Simulation summary

[transition-state theory on HSE06-D3(BJ)//r²SCAN+rVV10 with a CCSD(T) cluster correction] 2×1-reconstructed silicon (001) surface passivated with hydrogen, reaction GeH3(g) + H* → GeH4(g) (abstraction by a radical) at a surface Si atom, 2.36 nm² cell (remark: r2SCAN+rVV10 missed its lab check on barriers; a barrierless path may exist): log10 of the gas-surface reaction rate per available site (s⁻¹) at a reactant partial pressure of 1 Torr and 400 °C = 3.8, log10 of the gas-surface reaction rate per available site (s⁻¹) at a reactant partial pressure of 1 Torr and 600 °C = 3.8, log10 of the gas-surface reaction rate per available site (s⁻¹) at a reactant partial pressure of 1 Torr and 800 °C = 3.8, log10 of the gas-surface reaction rate per available site (s⁻¹) at a reactant partial pressure of 1 Torr and 1000 °C = 3.9, decadic logarithm of the unimolecular rate constant (s⁻¹) for reaction of the adsorbed complex at 400 °C = 11.3, decadic logarithm of the unimolecular rate constant (s⁻¹) for reaction of the adsorbed complex at 600 °C = 11.6
[transition-state theory on r²SCAN+rVV10] α-cristobalite SiO2(101) with 2.4 OSiMe3 and 2.4 OH per nm², etch step (*O)Si(CH3)3 + HBr(g) → (*O)SiBr(CH3)2 + CH4(g) (HBr replacing CH3), 1.63 nm² cell (remark: this method missed its lab check on barriers): base-10 logarithm of the forward rate per unoccupied site in s⁻¹, from the gas at 1 Torr, 25 °C = -16.0, base-10 logarithm of the forward rate per unoccupied site in s⁻¹, from the gas at 1 Torr, 250 °C = -8.1, base-10 logarithm of the forward rate per unoccupied site in s⁻¹, from the gas at 1 Torr, 600 °C = -3.8, common logarithm of the elementary-step rate constant in s⁻¹ at 25 °C, referenced to the adsorbed state = -11.0, common logarithm of the elementary-step rate constant in s⁻¹ at 250 °C, referenced to the adsorbed state = -0.9, common logarithm of the elementary-step rate constant in s⁻¹ at 600 °C, referenced to the adsorbed state = 4.4